Calculated properties

r2SCAN run on Sc impurity at the Sigma 11 (113) symmetric tilt boundary about [1-10] in fcc Ir, substituting on the most compressed Ir site, one solute atom per 0.86 nm² (remark: this method missed its lab check) finished: solute binding energy relative to a substitutional site in bulk Ir, negative if bound = 0.05 eV